First-principles data

formula & symmetry & case & method & remark & result \\
\hline
rock-salt PbSe & Fm-3m & Ti on Pb's site & DD-RSH-CAM & this charge state isn't settled & distance from the Ti atom to its nearest neighbour, Se (charge +1) 2.62 Å; displacement of the Ti atom from the lattice site (charge +1) 0.00 Å \\
orthorhombic Sb$_2$Se$_3$ & Pnma, No. 62 & Ti on the Sb site, on the 4c site with 5 Se neighbours at a mean 2.84 Å & DD-RSH-CAM & this charge state isn't settled & distance from the Ti atom to its nearest neighbour, Se (charge +1) 2.31 Å; displacement of the Ti atom from the lattice site (charge +1) 0.60 Å; distance from the Ti atom to its nearest neighbour, Se (charge 0) 2.41 Å; displacement of the Ti atom from the lattice site (charge 0) 0.51 Å; distance from the Ti atom to its nearest neighbour, Se (charge -2) 2.54 Å; displacement of the Ti atom from the lattice site (charge -2) 0.22 Å \\